{"compound": "NiAs-type CuSn", "method": "DFT-PBEsol", "lowest optical phonon at the zone centre (negative if imaginary) [cm⁻¹]": 115.6}
{"compound": "InScN2", "space_group": "P4/mmm", "system": "pressurized to 1.5 GPa", "method": "DFT-PBE", "lowest optical phonon at the zone centre (negative if imaginary) [cm⁻¹]": 146.8}
{"compound": "ZnHgS2", "space_group": "P63mc", "system": "uniaxial [11-20] strain of +1.6%", "method": "MACE-MPA-0+D3(BJ) (machine-learned potential)", "lowest optical phonon at the zone centre (negative if imaginary) [cm⁻¹]": 26.58}
{"compound": "BiSbSe3", "system": "nanosheet, +4% in-plane biaxial strain", "method": "MACE-MPA-0 (machine-learned potential)", "lowest optical phonon at the zone centre (negative if imaginary) [cm⁻¹]": 42.43}
{"compound": "MoSSe", "system": "nanosheet, +2% in-plane biaxial strain", "method": "Stillinger-Weber (force field)", "lowest optical phonon at the zone centre (negative if imaginary) [cm⁻¹]": 132.6}
{"compound": "HgCdSSe", "space_group": "P3m1", "method": "PET-OMat-S+D3(BJ) (machine-learned potential)", "lowest optical phonon at the zone centre (negative if imaginary) [cm⁻¹]": 28.25}
{"compound": "SiGe", "space_group": "Cm", "system": "pressurized to 0.5 GPa", "method": "MACE-MPA-0 (machine-learned potential)", "lowest optical phonon at the zone centre (negative if imaginary) [cm⁻¹]": 99.96}
{"compound": "Ge3As4", "space_group": "P31c", "method": "DFT-r2SCAN", "lowest optical phonon at the zone centre (negative if imaginary) [cm⁻¹]": 46.24}
{"compound": "Lu2MgO4", "space_group": "I4/mmm", "method": "SevenNet-0 (machine-learned potential)", "lowest optical phonon at the zone centre (negative if imaginary) [cm⁻¹]": -174.1}
{"compound": "Ruddlesden–Popper Ta2SrLi2O7", "space_group": "I4/mmm", "system": "+2.4% biaxial strain in (001), no Poisson relaxation", "method": "SevenNet-l3i5 (machine-learned potential)", "lowest optical phonon at the zone centre (negative if imaginary) [cm⁻¹]": -90.26}
{"compound": "Bi2Sn2Ba", "space_group": "P-3m1", "method": "DFT (LDA)", "lowest optical phonon at the zone centre (negative if imaginary) [cm⁻¹]": 31.93}
{"compound": "CuAgTi2", "space_group": "P4mm", "method": "PET-OMat-S (machine-learned potential)", "lowest optical phonon at the zone centre (negative if imaginary) [cm⁻¹]": 143.2}
{"compound": "La2NiSiO6", "space_group": "P4/mmm", "method": "DFT-PBEsol", "remark": "not the ground state", "lowest optical phonon at the zone centre (negative if imaginary) [cm⁻¹]": 86.54}
{"compound": "Os", "space_group": "P63/mmc", "method": "PET-OMAD-S (machine-learned potential)", "lowest optical phonon at the zone centre (negative if imaginary) [cm⁻¹]": 168.2}
{"compound": "SnSrSb", "space_group": "R3", "method": "PET-OMAD-S (machine-learned potential)", "lowest optical phonon at the zone centre (negative if imaginary) [cm⁻¹]": -32.90}
{"compound": "Ga2Li3Ag3", "space_group": "P-6m2", "method": "MACE-MPA-0 (machine-learned potential)", "lowest optical phonon at the zone centre (negative if imaginary) [cm⁻¹]": 36.48}
{"compound": "rhombohedral GeTe", "method": "DFT-PBE", "lowest optical phonon at the zone centre (negative if imaginary) [cm⁻¹]": 91.37}
{"compound": "Cd4STe3", "space_group": "Pmm2", "method": "DFT-r2SCAN", "lowest optical phonon at the zone centre (negative if imaginary) [cm⁻¹]": 32.92}
{"compound": "inverse Heusler AlCoMn2", "system": "biaxially strained by +1.6% in the (001) plane", "method": "MACE-MPA-0 (machine-learned potential)", "lowest optical phonon at the zone centre (negative if imaginary) [cm⁻¹]": 162.6}
{"compound": "2H-SnS2", "space_group": "P-3m1", "method": "PET-OMat-S+D3(BJ) (machine-learned potential)", "lowest optical phonon at the zone centre (negative if imaginary) [cm⁻¹]": 199.6}
{"compound": "Ni5Fe3Mn2", "space_group": "P2/m", "method": "MEAM (force field)", "remark": "doubtful: it relaxed to a cell whose proportions differ from the given one's by over 8%", "lowest optical phonon at the zone centre (negative if imaginary) [cm⁻¹]": -44.18}
{"compound": "TiBaS3", "space_group": "R3m", "method": "DFT-PBE", "lowest optical phonon at the zone centre (negative if imaginary) [cm⁻¹]": 70.92}
{"compound": "GaInS2", "space_group": "R3m", "method": "vdW-DF-cx", "lowest optical phonon at the zone centre (negative if imaginary) [cm⁻¹]": 50.83}
{"compound": "tetragonal CsAuI3", "space_group": "I4/mmm", "method": "DFT-PBE", "lowest optical phonon at the zone centre (negative if imaginary) [cm⁻¹]": 17.92}